Simulation summary

We ran HSE06 on a (100)-oriented Ni₅Ga₂Sb surface in I4/mmm (5.6 Å thick) and found that its calculated E_gap is 0.00 eV. We ran r²SCAN on SnPbSi₄CGe₅ in R3 and found that its calculated density is 5.260 g/cc, its ⟨dNN⟩ is 2.262 Å, its cell parameter a is 6.737 Å, its lattice parameter c is 19.60 Å, its average bond length from Sn to its 4 closest atoms is 2.518 Å and its average bond length from Pb to its 4 closest atoms is 2.590 Å. When a (101)-oriented Hf₂Ti₄In₂C surface in I4/mmm (9.8 Å thick) is calculated with HSE06, the electron work function is 4.35 eV. When a (001)-oriented LaZr₈ surface in I4/mmm (6.8 Å thick) is calculated with PBEsol, the electron work function is 3.54 eV.